Compound  System  Theory  Remark  log10 of the reactive sticking probability at 300 °C
reaction Rh(acac)(cod)* → Rh(acac)* + cod* on Rh(211) precovered with 5.6 Al per nm²  1.78 nm² cell, acac: acetylacetonate, cod: 1,5-cyclooctadiene  harmonic transition-state theory on optB88-vdW//rev-vdW-DF2  the same calculation in rev-vdW-DF2 missed its lab check on clean surfaces' barriers; may be too fast, as any rise to the separated fragments isn't counted  0.0